DFT results

We ran HSE06 on an Ir-on-Mg substitution in Mg1 O2 Zn1 (Pmc2_1) (alloy with an ordered atomic arrangement) and found that its nearest-neighbour Ir–O distance, charge state +3 is 1.83 Å, its displacement of Ir from the lattice site in charge state +3 is 0.36 Å, its nearest-neighbour Ir–O distance, charge state +2 is 1.92 Å, its displacement of Ir from the lattice site in charge state +2 is 0.40 Å, its nearest-neighbour Ir–O distance, charge state +1 is 2.01 Å and its displacement of Ir from the lattice site in charge state +1 is 0.41 Å.